Simulation summary

rev-vdW-DF2 predicts that Hf2TaSe4Te2 (space group #156) has a density of states within about 0.4 eV of the Fermi level of 0.322 states/eV per atom.

r2SCAN predicts that Ag substituting for Pd (next to 2 Mg, 4 Mn and 6 Pd) in MgMn2Pd5 (space group C2/m) (1 in 20) has a density of states within about 0.4 eV of the Fermi level of 0.325 states/eV per atom, a net spin moment of the cell of 0.072 μB and a largest spin moment on one atom of 4.209 μB.

LDA gives a Ta atom occupying a Ti lattice site (Ta_Ti) in TiV7 (space group #166) (1 in every 4 substituted) a density of states within about 0.4 eV of the Fermi level of 1.634 states/eV per atom.

r2SCAN predicts that CoPd7 (space group #12) has a density of states within about 0.4 eV of the Fermi level of 1.113 states/eV per atom, a spin polarisation near the Fermi level of -30.93 % and a largest spin moment on one atom of 2.369 μB.

PBEsol predicts that Sc3Hf3MnTeSe (space group P-6) has a density of states within about 0.4 eV of the Fermi level of 0.970 states/eV per atom, a spin polarisation near the Fermi level of -0.28 %, a largest spin moment on one atom of 0.538 μB, a magnetocrystalline anisotropy (positive for an easy axis) of -0.044 meV/atom, a magnetocrystalline anisotropy per volume (positive for an easy axis) of -0.362 MJ/m³ and an orbital moment of the most magnetic element of -0.013 μB.

PBEsol predicts that an As atom occupying a Ge lattice site (AsGe) in BaAuGe (space group #198) (1 in every 8 substituted) has a density of states within about 0.4 eV of the Fermi level of 0.460 states/eV per atom.

HSE12s gives a neutral vacant S site (VS) in Sc2InS4 (space group #141) (28-site supercell) a density of states within about 0.4 eV of the Fermi level of 0.165 states/eV per atom.

HSE12s predicts that neutral antisite Ti on the Ga sublattice (TiGa) (next to 8 Ga and 4 Ti) in TiNbGa6 (space group #123) (32-site supercell) has a density of states within about 0.4 eV of the Fermi level of 0.230 states/eV per atom.

r2SCAN gives neutral antisite Zn on the Mg sublattice (ZnMg) in Mg2CoZn3 (space group #166) (24-site supercell) a density of states within about 0.4 eV of the Fermi level of 0.442 states/eV per atom.

LDA predicts that SrIrZn2 (space group P63/mmc) has a density of states within about 0.4 eV of the Fermi level of 0.509 states/eV per atom.

PBEsol gives Pb3CdS4 (space group #221) a density of states within about 0.4 eV of the Fermi level of 0.140 states/eV per atom.

HISS gives Sc2HfPd3Ge3 (space group Amm2) a density of states within about 0.4 eV of the Fermi level of 0.377 states/eV per atom.

r2SCAN gives Mg2FeCu7In2 (space group #6) (distant dopant pair) a density of states within about 0.4 eV of the Fermi level of 0.424 states/eV per atom, a spin polarisation near the Fermi level of -8.33 %, a net spin moment of the cell of 5.762 μB, a largest spin moment on one atom of 2.951 μB and an interaction energy of the pair (negative for attraction) of 0.065 eV.

r2SCAN+D3(BJ) gives PtTa2S6 (space group C2/m) a density of states within about 0.4 eV of the Fermi level of 0.104 states/eV per atom.

PBEsol predicts that a Bi atom occupying an Y lattice site (BiY) (next to 2 As and 4 Se) in Y4AsSe3 (space group #139) (1 in every 16 substituted) has a density of states within about 0.4 eV of the Fermi level of 0.413 states/eV per atom.

r2SCAN gives neutral antisite La on the Ga sublattice (LaGa) (12-fold site) in Mg2La3Ga9 (space group #12) (28-site supercell) a density of states within about 0.4 eV of the Fermi level of 0.419 states/eV per atom.

HSE06 gives a neutral vacant Au site (VAu) (6-fold site) in YAu5 (space group #216) (24-site supercell) a density of states within about 0.4 eV of the Fermi level of 0.387 states/eV per atom.

MS1 gives Cd substituting for Cu in B2 PdCu (space group Pm-3m) (1 in 16) (remark: doubtful) a density of states within about 0.4 eV of the Fermi level of 0.937 states/eV per atom.

PBEsol predicts that a Ge atom occupying a Si lattice site (GeSi) in Mg3Si2 (space group #127) (1 in every 16 substituted) has a density of states within about 0.4 eV of the Fermi level of 0.292 states/eV per atom.

v2-sregTM predicts that a Sc atom occupying a Nb lattice site (ScNb) in 2H-NbSe2 (space group #194) (12.5% Sc substitution) (remark: doubtful: the cells may differ in a second way, such as a distortion that only some of them made, so their differences needn't come from the stated change) has a density of states within about 0.4 eV of the Fermi level of 0.575 states/eV per atom.

MS0 predicts that a neutral vacant Mg site (VMg) (site 2 of 4) in Mg6ZnGa (space group #38) (32-site supercell) has a density of states within about 0.4 eV of the Fermi level of 0.333 states/eV per atom.

r2SCAN-L gives a neutral P self-interstitial (P_i) in TaNbMo5P7 (space group #156) (42-site supercell) a density of states within about 0.4 eV of the Fermi level of 0.476 states/eV per atom.

r2SCAN predicts that ScTiAl6 (space group #123) has a density of states within about 0.4 eV of the Fermi level of 0.390 states/eV per atom.

PBEsol+SOC gives DyOs2Si2 (space group #139) a density of states within about 0.4 eV of the Fermi level of 1.390 states/eV per atom, a largest spin moment on one atom of 4.590 μB and a largest orbital moment on one atom, in size of 2.577 μB.